{"compound": "open-framework silicon (Si24)", "system": "chlorine at a substitutional site (site 1 of 3), 1 in 60", "method": "r2SCAN", "a-axis length [angstrom]": 3.830, "unit-cell edge length b [angstrom]": 10.73, "unit cell dimension c [angstrom]": 12.71, "avg. dopant–NN distance (4 neighbors) [angstrom]": 2.910, "volume change per atom [%]": 0.326}
{"compound": "wurtzite cadmium telluride", "space_group": "P63mc, hexagonal", "system": "sulfur replacing tellurium, 1 in 18", "method": "HSE06", "a-axis length [angstrom]": 4.610, "unit cell dimension c [angstrom]": 7.551, "avg. dopant–NN distance (4 neighbors) [angstrom]": 2.605, "volume change per atom [%]": -1.763}
{"compound": "orthorhombic Ga2Al2N3P", "space_group": "Cmm2, orthorhombic", "system": "zinc replacing aluminum, 1 in 8", "method": "PBEsol", "a-axis length [angstrom]": 6.645, "unit-cell edge length b [angstrom]": 6.688, "unit cell dimension c [angstrom]": 4.678, "avg. dopant–NN distance (3 neighbors) [angstrom]": 2.064, "volume change per atom [%]": 0.251}
{"compound": "orthorhombic ordered Cd0.5Hg0.25Zn0.25Se", "space_group": "Amm2, orthorhombic", "method": "r2SCAN", "a-axis length [angstrom]": 4.253, "unit-cell edge length b [angstrom]": 8.534, "unit cell dimension c [angstrom]": 12.07}
{"compound": "monoclinic W4SnS10", "space_group": "Cm, monoclinic", "method": "r²SCAN+D3(BJ)", "a-axis length [angstrom]": 12.41, "unit-cell edge length b [angstrom]": 3.236, "unit cell dimension c [angstrom]": 14.72, "mass density [g cm⁻³]": 6.830, "mean distance to the closest neighbouring atom [angstrom]": 2.416, "angle between the a and c axes of the conventional cell [°]": 105.1}
{"compound": "cubic Nb3Ni", "space_group": "Pm-3n, cubic", "system": "cobalt replacing nickel, 1 in 8", "method": "r2SCAN", "a-axis length [angstrom]": 5.068, "avg. dopant–NN distance (12 neighbors) [angstrom]": 2.824, "volume change per atom [%]": -0.088}
{"compound": "trigonal Pd7Cu4Ga", "space_group": "P-3m1, trigonal", "system": "platinum replacing palladium (next to 6 Cu and 8 Pd), 1 in 21", "method": "r2SCAN", "a-axis length [angstrom]": 4.267, "unit cell dimension c [angstrom]": 10.45, "avg. dopant–NN distance (14 neighbors) [angstrom]": 2.784, "volume change per atom [%]": 0.044}
{"compound": "trigonal Ga3Al19In2Sb24", "space_group": "P31m, trigonal", "system": "middle pair", "method": "HSE06", "a-axis length [angstrom]": 7.565, "unit cell dimension c [angstrom]": 28.77, "minimum In–In separation [angstrom]": 7.196}
{"compound": "CaPtSiGe2", "space_group": "I4mm", "method": "r2SCAN", "a-axis length [angstrom]": 4.379, "unit cell dimension c [angstrom]": 9.904}
{"compound": "rhombohedral LaAu4AgGa2", "space_group": "R-3m, rhombohedral", "system": "palladium replacing silver, 1 in 4", "method": "r2SCAN", "a-axis length [angstrom]": 4.448, "unit cell dimension c [angstrom]": 27.97, "avg. dopant–NN distance (8 neighbors) [angstrom]": 2.791, "volume change per atom [%]": -0.669}
{"compound": "tetragonal MgPd2Cu", "space_group": "I4/mmm, tetragonal", "system": "gold replacing palladium (site 1 of 2), 1 in 16", "method": "r2SCAN", "a-axis length [angstrom]": 4.157, "unit cell dimension c [angstrom]": 13.26, "avg. dopant–NN distance (8 neighbors) [angstrom]": 2.703, "volume change per atom [%]": 0.777}
{"compound": "triclinic ordered In0.875Ga0.125Se0.5S0.5", "space_group": "P1, triclinic", "method": "rVV10", "a-axis length [angstrom]": 3.985, "unit-cell edge length b [angstrom]": 6.920, "unit cell dimension c [angstrom]": 17.00}
{"compound": "rhombohedral Ba4N2F", "space_group": "R-3m, rhombohedral", "system": "oxygen replacing nitrogen, 1 in 8", "method": "r2SCAN", "a-axis length [angstrom]": 3.981, "unit cell dimension c [angstrom]": 42.70, "avg. dopant–NN distance (6 neighbors) [angstrom]": 2.757, "volume change per atom [%]": -1.196}
{"compound": "trigonal GST-147", "system": "titanium replacing germanium, 1 in 4", "method": "r²SCAN+rVV10", "a-axis length [angstrom]": 4.274, "unit cell dimension c [angstrom]": 24.01, "avg. dopant–NN distance (6 neighbors) [angstrom]": 2.882, "volume change per atom [%]": -0.246}
{"compound": "CsCd4P3", "space_group": "P4/mmm", "system": "Ge substituting for P (4-fold site), 1 in 12", "method": "r2SCAN", "a-axis length [angstrom]": 4.433, "unit cell dimension c [angstrom]": 10.79, "avg. dopant–NN distance (4 neighbors) [angstrom]": 2.715, "volume change per atom [%]": 0.529}
{"compound": "orthorhombic iodosyl trifluoride", "space_group": "P212121, orthorhombic", "method": "r²SCAN+D3(BJ)", "remark": "doubtful", "a-axis length [angstrom]": 5.051, "unit-cell edge length b [angstrom]": 5.421}
{"compound": "tetragonal VPd3Au12", "space_group": "P4/mmm, tetragonal", "method": "r2SCAN", "a-axis length [angstrom]": 4.086, "unit cell dimension c [angstrom]": 16.15}
{"compound": "cubic PdAl2", "space_group": "Fm-3m, cubic", "system": "lead replacing aluminum, 1 in 32", "method": "r2SCAN", "a-axis length [angstrom]": 5.929, "avg. dopant–NN distance (4 neighbors) [angstrom]": 2.704, "volume change per atom [%]": 1.363}
{"compound": "monoclinic HfS2Cl2", "space_group": "C2/m, monoclinic", "method": "HSE06+D3", "a-axis length [angstrom]": 6.348, "unit-cell edge length b [angstrom]": 11.74, "unit cell dimension c [angstrom]": 6.807, "mass density [g cm⁻³]": 4.408, "mean distance to the closest neighbouring atom [angstrom]": 2.334, "angle between the a and c axes of the conventional cell [°]": 111.4}
{"compound": "monoclinic La3Pt2Si4", "space_group": "C2/m, monoclinic", "method": "r2SCAN", "a-axis length [angstrom]": 11.47, "unit-cell edge length b [angstrom]": 4.177, "unit cell dimension c [angstrom]": 8.463}
{"compound": "monoclinic Zr4Nb2C3N3", "space_group": "C2/m, monoclinic", "system": "tungsten replacing zirconium, 1 in 12", "method": "r2SCAN", "a-axis length [angstrom]": 5.619, "unit-cell edge length b [angstrom]": 9.654, "unit cell dimension c [angstrom]": 5.597, "avg. dopant–NN distance (6 neighbors) [angstrom]": 2.252, "volume change per atom [%]": -1.072}
{"compound": "tetragonal Mg2ZnO3", "space_group": "P42/mmc, tetragonal", "system": "cadmium replacing zinc, 1 in 8", "method": "r2SCAN", "a-axis length [angstrom]": 5.586, "unit cell dimension c [angstrom]": 5.634, "avg. dopant–NN distance (4 neighbors) [angstrom]": 2.168, "volume change per atom [%]": 1.361}
{"compound": "Heusler ScCu2Al", "system": "tantalum replacing scandium, 1 in 8", "method": "r2SCAN", "a-axis length [angstrom]": 6.146, "avg. dopant–NN distance (8 neighbors) [angstrom]": 2.614, "volume change per atom [%]": -0.855}
{"compound": "pyrochlore indium germanate", "system": "scandium replacing indium, 1 in 8", "method": "r2SCAN", "a-axis length [angstrom]": 9.724, "avg. dopant–NN distance (2 neighbors) [angstrom]": 2.090, "volume change per atom [%]": -0.437}